Simulation summary

At the LDA level, Li<sub>4</sub>Be<sub>2</sub>SnGe (P-4m2, tetragonal) shows a ΔE<sub>mix</sub> vs. F-43m Li<sub>2</sub>BeSn and F-43m Li<sub>2</sub>BeGe of 10.56 meV/atom.